At the r2SCAN+rVV10 level, the point defect Pb_In (site 1 of 4) in monoclinic ordered In0.5Ga0.5P0.75As0.25 in Pm (1 of 8 replaced) (remark: doubtful) shows a net spin moment of the cell of 0.185 μB and a largest spin moment on one atom of 0.035 μB. According to DFT-PBEsol, the point defect Al_Be in trigonal ordered Na0.5Li0.5BeP in P-3m1 (1 of 8 replaced) (remark: doubtful) has a net spin moment of the cell of 0.250 μB and a largest spin moment on one atom of 0.022 μB. At the DFT-HSE06 level, the point defect Sn_Mn (5-fold site) in tetragonal Mn4N3 in I4/mmm (1 of 20 replaced) shows a net spin moment of the cell of 1.569 μB and a largest spin moment on one atom of 3.887 μB. At the DFT-r2SCAN level, the point defect Sn_P (next to 4 In) in rhombohedral In3Ga4P4As3 in R3m (1 of 12 replaced) (remark: doubtful: the moment doesn't fit the electron count, so bands are partly filled on this k-mesh) shows a net spin moment of the cell of 0.556 μB and a largest spin moment on one atom of 0.092 μB. According to DFT-r2SCAN, the point defect P_Se in tetragonal Ba3In2O5Se in P4/mmm (1 of 4 replaced) has a net spin moment of the cell of 1 μB. At the DFT-r2SCAN level, the point defect Ni_Ge^{×} in rhombohedral NiIn2GeO6 in R3 (calculated in a cell of 40 atoms) shows a net spin moment of the cell of 8 μB and a largest spin moment on one atom of 1.683 μB. At the MGGAC level, the point defect Au_Si in trigonal Mg2SiO4 (magnesium orthosilicate) in P-3m1 (1 of 6 replaced) shows a net spin moment of the cell of 1.003 μB and a largest spin moment on one atom of 0.610 μB. At the PBEsol+SOC level, the point defect N_O (site 1 of 3) in monoclinic Ba3WO6 (tribarium tungstate) in P21/c (8.33% N doping) shows a net spin moment of the cell of 1 μB, a largest spin moment on one atom of 0.509 μB and a largest orbital moment on one atom, in size of 0.002 μB. According to DFT-PBEsol, the point defect As_Se in tetragonal CsNa2SbSe4 in I-42m (1 of 16 replaced) has a net spin moment of the cell of 1 μB and a largest spin moment on one atom of 0.448 μB. At the DFT-r2SCAN level, the point defect Sn_As in thortveitite-type calcium pyroarsenate (1 of 6 replaced) shows a net spin moment of the cell of 1 μB and a largest spin moment on one atom of 0.774 μB. At the DFT-r2SCAN level, the point defect O_F in trigonal CsScHgF6 in P312 (5.56% O doping) shows a net spin moment of the cell of 1 μB and a largest spin moment on one atom of 0.874 μB. According to MGGAC, the point defect In_Si (site 1 of 2) in monoclinic LaYSiO5 in Pc (1 of 4 replaced) has a net spin moment of the cell of 1 μB and a largest spin moment on one atom of 0.540 μB. According to DFT-PBEsol, the point defect Sr_In in rhombohedral InGaZnO4 (IGZO) in R3m (1 of 4 replaced) has a net spin moment of the cell of 0.999 μB and a largest spin moment on one atom of 0.073 μB. At the DFT-r2SCAN level, the point defect Li_i^{×} in trigonal Ba3TiFe2O9 in P-3m1 (calculated in a cell of 30 atoms) shows a net spin moment of the cell of 17 μB and a largest spin moment on one atom of 3.569 μB. According to DFT (LDA), a neutral B vacancy in Mg2ZnBN3 in P63/mmc (42-atom cell) has a net spin moment of the cell of 1 μB and a largest spin moment on one atom of 0.278 μB. At the DFT-r2SCAN level, Ag substituting for Sr in orthorhombic SrSnO3 in Pnma (1 in 8) shows a net spin moment of the cell of 1 μB and a largest spin moment on one atom of 0.368 μB. According to LDA (VWN)+U, Fe substituting for Pt in a sheet of PtS2 (25% Fe) has a net spin moment of the cell of 2 μB and a largest spin moment on one atom of 2.530 μB. According to r2SCAN+rVV10, Cu substituting for Cd (site 1 of 3) in MgCd3Hg3S7 in P1 (1 in 6) (remark: doubtful: the moment doesn't fit the electron count, so bands are partly filled on this k-mesh) has a net spin moment of the cell of 0.560 μB and a largest spin moment on one atom of 0.212 μB. At the DFT (LDA) level, the point defect Sn_N in monoclinic AgNCO in P21/m (1 of 8 replaced) shows a net spin moment of the cell of 1 μB and a largest spin moment on one atom of 0.482 μB. At the DFT-r2SCAN level, the point defect V_H^{×} in rhombohedral LiH3N3C3O3Cl in R3m (calculated in a cell of 28 atoms) shows a net spin moment of the cell of 1 μB and a largest spin moment on one atom of 0.436 μB. According to DFT-PBEsol, the point defect Sc_Ca (site 1 of 3) in breyite (calcium metasilicate) in P-1 (1 of 6 replaced) (remark: doubtful: the moment doesn't fit the electron count, so bands are partly filled on this k-mesh) has a net spin moment of the cell of 0.611 μB and a largest spin moment on one atom of 0.382 μB. At the r2SCAN+rVV10 level, the point defect H_i^{×} in orthorhombic Rb2CoNi2S4 in Fmmm (calculated in a cell of 36 atoms) shows a net spin moment of the cell of 3 μB and a largest spin moment on one atom of 1.072 μB. At the HLE17 level, the point defect V_Br^{×} (site 1 of 2) in rhombohedral K2SrSnBr6 in R3 (calculated in a cell of 30 atoms) shows a net spin moment of the cell of 1.03 μB and a largest spin moment on one atom of 0.378 μB. At the vdW-DF2 level, the point defect Cl_Se (3-fold site) in γ-Sr2GeSe4 (1 of 16 replaced) shows a net spin moment of the cell of 1 μB and a largest spin moment on one atom of 0.328 μB. According to DFT-PBEsol, the point defect Sb_Se (site 2 of 2) in monoclinic ordered MgSe0.5Te0.5 in Cm (1 of 12 replaced) has a net spin moment of the cell of 1 μB and a largest spin moment on one atom of 0.325 μB. At the PBEsol+SOC level, the point defect Ru_In in delafossite copper indium oxide (1 of 7 replaced) (remark: doubtful: the moment doesn't fit the electron count, so bands are partly filled on this k-mesh) shows a net spin moment of the cell of 0.694 μB, a largest spin moment on one atom of 0.558 μB and a largest orbital moment on one atom, in size of 0.074 μB. According to DFT-PBEsol, the point defect Li_i^{×} in orthorhombic Ba2Lu2O5 in Ima2 (calculated in a cell of 36 atoms) (remark: doubtful) has a net spin moment of the cell of 0.222 μB and a largest spin moment on one atom of 0.007 μB. At the DFT (LDA) level, the point defect Sn_Sb in double perovskite Ba2YSbO6 in Fm-3m (1 of 4 replaced) (remark: doubtful) shows a net spin moment of the cell of 0.122 μB and a largest spin moment on one atom of 0.010 μB. According to TM, Mg2Ga10B3N3P12 in Cm (far pair) (remark: doubtful) has a net spin moment of the cell of 0.474 μB and a largest spin moment on one atom of 0.040 μB. According to DFT-HSE06, the point defect S_N (4-fold site) in hexagonal uranium sesquinitride (1 of 18 replaced) has a net spin moment of the cell of 19 μB and a largest spin moment on one atom of 1.490 μB. According to DFT-r2SCAN, Au substituting for Co (next to 6 Co, 2 Pd and 4 Pt) in Co5Pt2Pd in I4/mmm (1 in 20) (remark: doubtful: the cells may differ in a second way, such as a distortion that only some of them made, so their differences needn't come from the stated change) has a net spin moment of the cell of 42.78 μB. At the LDA+U level, the point defect Co_In^{×} in rhombohedral InCoF6 in R-3 (calculated in a cell of 32 atoms) shows a net spin moment of the cell of 19.99 μB and a largest spin moment on one atom of 3.196 μB.